DFT results

r2SCAN+rVV10 on rev-vdW-DF2 geometries gives an ordered monolayer of the thiol C11H24OS (R-SH → RS* + ½ H2, R = 11-hydroxyundecyl) on clean Rh(111) (remark: this kind of calculation missed its lab check) an optimal packing density among 4.02, 4.6 and 5.36 (lowest energy per molecule) of 4.02 molecules/nm². rev-vdW-DF2 predicts that an ordered monolayer of the carboxylic acid C5H10O2 (R-COOH → RCOO* + H*, R = butyl, H* on a surface anion) on clean rutile GeO2(110) (remark: this kind of calculation missed its lab check; sensitive to the slab's thickness; at one density or more, protons moved, so the layer isn't quite the equation's product) has an optimal packing density among 2.8, 3.74 and 4.2 (lowest energy per molecule) of 2.80 molecules/nm². r2SCAN+rVV10 on rev-vdW-DF2 geometries gives an ordered monolayer of the carboxylic acid C9H18O2 (R-COOH → RCOO* + H*, R = octyl, H* on a surface anion) on bare wurtzite ZnO(10-10) (remark: this kind of calculation missed its lab check) an optimal packing density among 2.98, 3.98 and 4.47 (lowest energy per molecule) of 2.98 molecules/nm². rev-vdW-DF2 predicts that an ordered monolayer of the phosphonic acid C6H2F5O3P (R-PO(OH)2 → RPO3H* + ½ H2, R = pentafluorophenyl) on clean Ru(0001) (remark: this kind of calculation missed its lab check) has an optimal packing density among 2.65, 3.17 and 3.97 (lowest energy per molecule) of 3.97 molecules/nm². BEEF-vdW on rev-vdW-DF2 geometries gives an ordered monolayer of the alcohol C4H10O (R-OH → RO* + ½ H2, R = butyl) on clean Ni(111) (remark: this kind of calculation missed its lab check) an optimal packing density among 3.85, 4.81 and 5.5 (lowest energy per molecule) of 4.81 molecules/nm². r2SCAN+rVV10 on rev-vdW-DF2 geometries gives an ordered monolayer of the thiol C8H18S (R-SH → RS* + H*, R = octyl, H* on a surface anion) on bare tetragonal SrTiO3(001), TiO2-ended (remark: this kind of calculation missed its lab check; at one density or more, protons moved, so the layer isn't quite the equation's product) a grafting density that minimizes the energy per molecule (candidates 3.3 and 4.95) of 4.95 molecules/nm². BEEF-vdW on rev-vdW-DF2 geometries predicts that an ordered monolayer of the alcohol C10H5F17O (R-OH → RO* + ½ H2, R = 1H,1H,2H,2H-perfluorodecyl) on clean Al(111) (remark: this kind of calculation missed its lab check) has an optimal packing density among 2.42, 2.9 and 3.63 (lowest energy per molecule) of 2.42 molecules/nm². rev-vdW-DF2 predicts that an ordered monolayer of the phosphonic acid C4H11O3P (R-PO(OH)2 → RPO3H* + H*, R = butyl, H* on a surface anion) on clean rutile SnO2(110) (remark: this kind of calculation missed its lab check; sensitive to the slab's thickness; at one density or more, not every molecule is bonded to the surface; at one density or more, protons moved, so the layer isn't quite the equation's product; at one density or more, a proton has passed between the heads, so the equation gives their average form) has an optimal packing density among 2.33, 3.11 and 4.66 (lowest energy per molecule) of 2.33 molecules/nm². BEEF-vdW on rev-vdW-DF2 geometries predicts that an ordered monolayer of the phosphonic acid C12H27O3P (R-PO(OH)2 → RPO3H* + H*, R = dodecyl, H* on a surface anion) on bare RuO2(110) (remark: this kind of calculation missed its lab check; r2SCAN+rVV10's magnetism here may be an artefact; at one density or more, not every molecule is bonded to the surface; at one density or more, protons moved, so the layer isn't quite the equation's product; at one density or more, without spin, though the layer may be magnetic; at one density or more, a proton has passed between the heads, so the equation gives their average form) has an optimal packing density among 2.55, 3.4 and 5.1 (lowest energy per molecule) of 2.55 molecules/nm². BEEF-vdW on rev-vdW-DF2 geometries gives an ordered monolayer of the phosphonic acid C7H9O3P (R-PO(OH)2 → RPO3H* + H*, R = benzyl, H* on a surface anion) on clean rutile TiO2(110) (remark: this kind of calculation missed its lab check; sensitive to the slab's thickness; at one density or more, not every molecule is bonded to the surface; at one density or more, protons moved, so the layer isn't quite the equation's product) an optimal packing density among 2.61, 3.49 and 5.23 (lowest energy per molecule) of 2.61 molecules/nm². BEEF-vdW on rev-vdW-DF2 geometries gives an ordered monolayer of the carboxylic acid C3H6O2 (R-COOH → RCOO* + ½ H2, R = ethyl) on clean Ag(111) (remark: this kind of calculation missed its lab check) an optimal packing density among 3.97, 4.63 and 5.56 (lowest energy per molecule) of 3.97 molecules/nm². optB88-vdW on rev-vdW-DF2 geometries gives an ordered monolayer of the amine C8H19N (R-NH2 → RNH2*, R = octyl) on clean Re(0001) (remark: this kind of calculation missed its lab check) an optimal packing density among 3.81, 4.36 and 5.08 (lowest energy per molecule) of 3.81 molecules/nm². rev-vdW-DF2 gives an ordered monolayer of the carboxylic acid C5H10O2 (R-COOH → RCOO* + ½ H2, R = butyl) on bare Ti(0001) (remark: this kind of calculation missed its lab check; r2SCAN+rVV10's magnetism here may be an artefact; at one density or more, a carboxylate has bent over, and binds through its carbon too; at one density or more, without spin, though the layer may be magnetic) an optimal packing density among 3.85, 4.49 and 5.39 (lowest energy per molecule) of 3.85 molecules/nm². BEEF-vdW on rev-vdW-DF2 geometries predicts that an ordered monolayer of the aminosilane C16H37NSi (O-H* + R-SiMe2(NMe2) → O-SiMe2R* + HNMe2, R = dodecyl) on hexagonal 4H-SiC(0001) with one OH per top-layer Si (remark: this kind of calculation missed its lab check; on the hexagonally stacked one of this polytype's two terraces; at one density or more, the reference surface relaxed to a lower form) has an optimal packing density among 2.04, 2.44 and 3.05 (lowest energy per molecule) of 2.04 molecules/nm². r2SCAN+rVV10 on rev-vdW-DF2 geometries gives an ordered monolayer of the amine C18H39N (R-NH2 → RNH2*, R = octadecyl) on bare (110)-oriented NiAl surface (remark: this kind of calculation missed its lab check) a grafting density that minimizes the energy per molecule (candidates 3.46 and 4.33) of 3.46 molecules/nm². BEEF-vdW on rev-vdW-DF2 geometries gives an ordered monolayer of the carboxylic acid C9H18O2 (R-COOH → RCOO* + ½ H2, R = octyl) on bare WC(0001), ending in W (remark: this kind of calculation missed its lab check; at one density or more, a carboxylate has bent over, and binds through its carbon too) an optimal packing density among 3.9, 4.55 and 5.47 (lowest energy per molecule) of 5.47 molecules/nm². rev-vdW-DF2 predicts that an ordered monolayer of the carboxylic acid C12H22O2 (R-COOH → RCOO* + ½ H2, R = undec-10-enyl) on clean Ir(111) (remark: this kind of calculation missed its lab check) has an optimal packing density among 3.93, 4.49 and 5.24 (lowest energy per molecule) of 4.49 molecules/nm². rev-vdW-DF2 predicts that an ordered monolayer of the phosphonic acid C7H9O3P (R-PO(OH)2 → RPO3H* + ½ H2, R = benzyl) on bare (100)-oriented TiN surface (remark: this kind of calculation missed its lab check) has an optimal packing density among 3.2, 3.74 and 4.48 (lowest energy per molecule) of 3.74 molecules/nm². optB88-vdW on rev-vdW-DF2 geometries predicts that an ordered monolayer of the carboxylic acid C8H8O2 (R-COOH → RCOO* + H*, R = benzyl, H* on a surface anion) on bare (-111) surface of the monoclinic polymorph of ZrO2 (remark: this kind of calculation missed its lab check) has a grafting density that minimizes the energy per molecule (candidates 2.25 and 4.51) of 2.25 molecules/nm². rev-vdW-DF2 predicts that an ordered monolayer of the thiol C8H18S (R-SH → RS* + ½ H2, R = octyl) on clean Pd(111) (remark: this kind of calculation missed its lab check; r2SCAN+rVV10's magnetism here may be an artefact) has an optimal packing density among 3.81, 4.36 and 5.09 (lowest energy per molecule) of 3.81 molecules/nm². BEEF-vdW on rev-vdW-DF2 geometries predicts that an ordered monolayer of the carboxylic acid C12H25NO2 (R-COOH → RCOO* + ½ H2, R = 11-aminoundecyl) on bare Ta(110) (remark: this kind of calculation missed its lab check; at one density or more, a carboxylate has bent over, and binds through its carbon too) has an optimal packing density among 3.72, 4.35 and 5.21 (lowest energy per molecule) of 3.72 molecules/nm². r2SCAN+rVV10 on rev-vdW-DF2 geometries gives an ordered monolayer of the carboxylic acid C12H22O2 (R-COOH → RCOO* + ½ H2, R = undec-10-enyl) on clean Au(111) (remark: this kind of calculation missed its lab check; without the herringbone reconstruction) an optimal packing density among 3.92, 4.58 and 5.49 (lowest energy per molecule) of 5.49 molecules/nm². BEEF-vdW on rev-vdW-DF2 geometries predicts that an ordered monolayer of the amine C6H7N (R-NH2 → RNH2*, R = phenyl) on bare (110)-oriented RuAl surface (remark: this kind of calculation missed its lab check; r2SCAN+rVV10's magnetism here may be an artefact; at one density or more, a ring has leant over, and binds through its carbons) has a grafting density that minimizes the energy per molecule (candidates 3.19 and 3.99) of 3.19 molecules/nm². BEEF-vdW on rev-vdW-DF2 geometries predicts that an ordered monolayer of the thiol C11H25NS (R-SH → RS* + ½ H2, R = 11-aminoundecyl) on clean Pt(111) (remark: this kind of calculation missed its lab check) has an optimal packing density among 3.75, 4.28 and 5 (lowest energy per molecule) of 3.75 molecules/nm².